amorphous InGaZnO4, O atom (neighbours Ga at 1.80 Å (which has 4 O), Ga at 1.88 Å (5 O), Zn at 1.92 Å (5 O)), defect-free, quenched sample 1, 1 eV broadening, energy scale calibrated to ZnO's measured peak | r²SCAN with a full core hole (remark: such values missed their lab check; a learned potential made the glass) | onset energy of the oxygen K-edge NEXAFS spectrum at the 0.25 Mb level 532.57 eV | center of mass of the O K-edge XAS spectrum between 528 and 548 eV 538.97 eV | O K-edge XAS peak position (1st of 3 peaks) 534.7 eV | O K-edge XAS peak position (peak 2 of 3) 537.7 eV | oxygen K-edge NEXAFS peak position (3rd peak out of 3) 539.9 eV